[DFT (PBE)] In3GaAlSb5 in P1, #1, P1 chemical order, 47% hetero-pairs: energy relative to the Cm ordering with 37% unlike pairs = -2.270 meV/atom